With r²SCAN, we obtain for Au$_2$CuSn$_4$ [R$\bar{3}$m] a heat of formation of 0.0 eV atom⁻¹.

Calculations on SrTlO$_6$I [P312] with MN15-L yield an average electron effective mass of 0.38 m₀.

With GGA-PBEsol, we obtain for Cs4CuAuAs2 [C2/m] (on the lattice of Cs4CuAgAs2) a calculated band gap of 0.8 eV.

With LDA, we obtain for W$_3$AgO$_8$ [C2/m] an average DOS within approximately ±0.4 eV of the Fermi level of 0.310 states/eV per atom.